Simulation summary

ordered In0.5Ga0.5S0.75Te0.25 (P3m1) / LDA (remark: doubtful: the gap is so narrow that the bands may be inverted) / me* 0.11 m_e
Ge4Pb3Si (Pmm2) / r2SCAN+rVV10 / DOS near EF (about ±0.4 eV) 0.186 states/eV per atom
BiInO2Sc (I4mm) / r2SCAN+rVV10 / DOS near EF (about ±0.4 eV) 0.186 states/eV per atom
Ba2HfTaO6 (Fm-3m) / r²SCAN / E_f -3.38 eV atom⁻¹
MnTa2Ti3 (R-3m) / r2SCAN+rVV10 / average volume per atom 15.8 Å³/atom
C2Ge2Si3 (R3m) / MACE-MPA-0 (machine-learned potential) / incompressibility 117 GPa
LaNRu2Si2 (I4/mmm), under uniaxial strain of +1.5% in the [110] direction / PET-OMat-S (machine-learned potential) / ΔE vs. the undeformed cell 1.782 meV atom⁻¹ / tension-positive uniaxial stress 2.394 GPa
Ni5Sn (Cmmm) / r²SCAN / calculated density 9.586 g/cm³ / mean NN distance 2.488 angstrom / unit-cell parameter a 3.670 angstrom / lattice parameter b 10.73 angstrom / c lattice constant 3.625 angstrom / average distance from the Sn site to its 12 nearest neighbors 2.598 angstrom